Calculated properties

Compound & Symmetry & System & Method & Remark & Result & observed \\
\hline
ordered ZnS$_{0.5}$Se$_{0.5}$ & R3m & neutral Se monovacancy, 28-atom cell, chemical potentials of the pure elements & AM05 & doubtful: it includes the strain energy of another functional's geometry & ΔE$_{f}$ 3.04 eV & - \\
wolframite-type scandium niobate(001) surface & - & 7.6 Å slab & MACE-MPA-0 (machine-learned potential) & - & surface energy 1.17 J/m^2 & - \\
ordered AlSe$_{0.5}$S$_{0.5}$ & - & two-dimensional crystal & DFT (LDA) & - & theoretical largest energy gap near the Fermi level 2.003 eV; theoretical electronic gap between occupied and empty levels 2.003 eV & - \\
Sc$_{2}$Ti$_{2}$O$_{7}$ & C2/m & - & DFT (r2SCAN) & - & lattice parameter a 6.374 angstrom; b-axis length 8.923 angstrom; unit-cell parameter c 5.182 angstrom; lattice parameter β (conventional cell) 100.3 deg & - \\
zinc blende tin carbide(110) surface & F$\bar{4}$3m & d$_{slab}$ = 7.2 Å, hydrogen termination & DFT (r2SCAN) & - & theoretical lowest direct band-gap energy E$_{dir}$ 2.412 eV & - \\
velikite (Cu$_{2}$HgSnS$_{4}$) & - & Bi substitutional on Sn, 1/4 substitution & PBE+D3(BJ) & - & theoretical electronic gap between occupied and empty levels 0.000 eV & - \\
ordered In$_{0.625}$Al$_{0.25}$Ga$_{0.125}$Te & C2 & - & DFT (r2SCAN) & - & E$_{form}$ -0.41 eV atom⁻¹ & - \\
chalcopyrite copper indium telluride & - & Sn substitutional on In, 1/8 substitution & DFT-PBE & - & substitutional energy 0.76 eV & - \\
Al2TaNbO8 & Cm & - & r2SCAN+rVV10 & doubtful: the cell and its end members may not have kept one structure & formation energy referenced to the Cmc21 phases of AlTaO$_{4}$ and AlNbO$_{4}$ 1.339 meV/atom & - \\
B2 LiAg(110) surface & - & 9.0 Å slab & DFT (r2SCAN) & - & work function Φ 3.47 eV & - \\
α-Al2O3 & R-3c & - & DFT-PBEsol & - & E$_{form}$ -3.11 eV atom⁻¹ & formation enthalpy = -399.09 kcal/mol (corundum (α), 298 K) \\
BaSeS$_{3}$(100) surface & P2$_{1}$/m & 21.7 Å slab & DFT-PBEsol & - & ⟨d$_{NN}$⟩ 2.402 angstrom; film thickness measured between the outermost atomic centers 20.13 angstrom; shortest interatomic distance 2.175 angstrom & - \\
ordered Al$_{0.25}$In$_{0.5}$Ga$_{0.25}$As & P$\bar{4}$2m & Ge substitutional on In, 1/8 substitution & DFT (r2SCAN) & - & theoretical largest energy gap near the Fermi level 0.526 eV; theoretical electronic gap between occupied and empty levels 0.000 eV & - \\
In2TeSe & Cm & sheet, 1 layer & rev-vdW-DF2 & - & CBM depth below vacuum 4.49 eV & - \\
Ni2TlSe2 & I4/mmm & (101) surface, 11.0 Å film & DFT-PBEsol & - & work function Φ 4.85 eV & - \\
tantalum diarsenide(001) surface & C2/m & 13.5 Å slab & PW91 & - & work function Φ 4.94 eV & - \\
ordered GaTe$_{0.5}$Se$_{0.5}$ & P6$_{3}$mc & - & PET-OMat-S+D3(BJ) (machine-learned potential) & - & mean atomic volume 27.2 Å³/atom & - \\
Al2Cu & Immm & (110) surface, 6.8 Å film & DFT (LDA) & - & DOS within ~0.2 eV of E$_{F}$ 0.377 states/eV per atom & - \\
MnVO$_{4}$ & - & slab model of the (100) surface, ~10 Å thick ({110} of the parent tetragonal lattice) & DFT-PBE & - & magnetic moment 0.66 Bohr magnetons per atom & - \\
Ti$_{2}$NbVSi$_{8}$ & Pmm2 & - & MACE-MPA-0 (machine-learned potential) & - & isotropic shear modulus μ (Hill approximation) 94.15 GPa; VRH Young's modulus 230.1 GPa; Poisson's ratio (Voigt–Reuss–Hill average) 0.222 & - \\
Ta$_{2}$NbSi$_{6}$ & C222 & neutral Ta-on-Nb antisite, 36-atom cell, chemical potentials of the pure elements & PET-OMat-S (machine-learned potential) & - & ΔE$_{f}$ 0.23 eV & - \\
HfSnS$_{2}$Se$_{2}$ & Pm & - & PBE+D3(BJ) & without LO-TO splitting & top zone-centre optical mode 314 cm^-1 & - \\
TaNbN & P3m1 & neutral N monovacancy, 27-atom cell, chemical potentials of the pure elements & DFT-PBEsol & - & ΔE$_{f}$ 3.05 eV & - \\
Si2N2O & Cmc21 & (010) surface, 5.5 Å film & DFT-PBEsol & - & theoretical band-gap energy 2.83 eV & - \\
ordered Ge$_{0.125}$Sn$_{0.875}$ & P$\bar{4}$3m & In substitutional on Ge, 1/4 substitution & DFT-PBEsol & - & DOS within ~0.4 eV of E$_{F}$ 0.146 states/eV per atom & - \\
CoPtAgAl & F$\bar{4}$3m & - & DFT (r2SCAN) & - & Fermi-surface average of v$_{F}$ 7.587 10⁵ m/s; DOS spin polarization near E$_{F}$ -30.46 % & - \\
Sr2HfNbO6 & P21/c & - & DFT-PBEsol & - & average distance from Hf to its 6 nearest neighbors 2.067 angstrom; average distance from Nb to its 6 nearest neighbors 2.021 angstrom & - \\
Li$_{2}$AgSn & Fm$\bar{3}$m & - & optB88-vdW & - & DOS within ~0.2 eV of E$_{F}$ 0.306 states/eV per atom; Fermi-surface average of v$_{F}$ 10.30 10⁵ m/s & - \\
Ga$_{6}$TeSe$_{3}$S$_{2}$ & Cm & two-dimensional crystal, 2L & PBE+D3(BJ) & - & theoretical lowest direct band-gap energy E$_{dir}$ 1.495 eV & - \\
ScInN2 & - & (11-20) film, about 8 Å thick ({110} on the underlying cubic axes), with P for the outermost N & DFT-PBEsol & - & work function Φ 3.91 eV & - \\
calcium carbide(001) surface & I4/mmm & 12.7 Å slab & DFT (r2SCAN) & - & IP 6.31 eV & - \\
Hf$_{6}$CoNi$_{3}$Si$_{6}$ & Cm & - & DFT (r2SCAN) & - & DOS within ~0.4 eV of E$_{F}$ 0.494 states/eV per atom; formation energy referenced to the Cmcm phases of Hf$_{3}$Co$_{2}$Si$_{3}$ and Hf$_{3}$Ni$_{2}$Si$_{3}$ 1.772 meV/atom & - \\